tetragonal CdSn3Se4 (cadmium tin selenide) (P4/mmm, #123); DFT-r2SCAN; average DOS within approximately ±0.2 eV of the Fermi level 0.073 states/eV per atom
rhombohedral Sn4Bi2P (tin bismuth phosphide) (R-3m, #166), (10-11)-oriented surface, 3.7 Å film; DFT-PBEsol; average DOS within approximately ±0.2 eV of the Fermi level 0.472 states/eV per atom